Calculated properties

With r2SCAN+rVV10, we obtain for the NiAu4Ag(110) surface (P4/mmm) (8.1 Å slab) a work function φ of 5.0 eV. With LDA, we obtain for the TaCo5(100) surface (Cmmm) (3.6 Å slab) a work function φ of 4.5 eV.